Simulation summary

According to r2SCAN on r2SCAN+rVV10 geometries, a surface Cu atom (bonded to 9 Cu, and to C of the adsorbate; 0.1 Å above the adsorbate-free surface's top heavy atom; one of 3 alike) beside reacted ZnMe2 (split into CH3Zn (on Cu) and CH3 (on Cu)) on clean Cu(111) surface (surface coverage 1.14 nm⁻²) (remark: other products may be lower) has a net Bader charge of the copper atom in the ground state of 0.13 e and a Bader charge on Cu in the core-hole state, including the charge of the hole of 0.63 e.